Simulation summary

As dangling bond (backed by one As, one Ga and one In) with added O near the interface of Al2O3 on As-terminated In0.5Ga0.5As(001), 0.9 Å deep in In0.5Ga0.5As, interface 1, top As-terminated In0.5Ga0.5As(001)/Al2O3 interface; TASK (remark: one site in one model; a lower structure may be missing; the passivant also bonds to other atoms; the passivant doesn't stay bonded at the defect; the defect moves or rebonds away from this site; the same calculation in HSE06 missed its lab check); transition level above valence band of In0.5Ga0.5As (-1/-3) 0.32 eV